First-principles data

At the r2SCAN+rVV10 level, FrAs4O6Cl [P6/mmm, hexagonal] shows an average frequency weighted by the Fr partial VDOS of 48 cm⁻¹, an average frequency weighted by the As partial VDOS of 226 cm⁻¹, an average frequency weighted by the O partial VDOS of 450 cm⁻¹ and an average frequency weighted by the Cl partial VDOS of 77 cm⁻¹.
According to r²SCAN, Zn4SeS3 [P-43m] has an average frequency weighted by the Zn partial VDOS of 149 cm⁻¹, an average frequency weighted by the Se partial VDOS of 170 cm⁻¹ and an average frequency weighted by the S partial VDOS of 272 cm⁻¹.
According to r²SCAN, Al2CuAgSe4 [I-42m, tetragonal] has an average frequency weighted by the Ag partial VDOS of 80 cm⁻¹, an average frequency weighted by the Cu partial VDOS of 113 cm⁻¹, an average frequency weighted by the Al partial VDOS of 298 cm⁻¹ and an average frequency weighted by the Se partial VDOS of 156 cm⁻¹.
At the r2SCAN+rVV10 level, In2SbP [I-42d, tetragonal] shows an average frequency weighted by the In partial VDOS of 117 cm⁻¹, an average frequency weighted by the Sb partial VDOS of 126 cm⁻¹ and an average frequency weighted by the P partial VDOS of 281 cm⁻¹.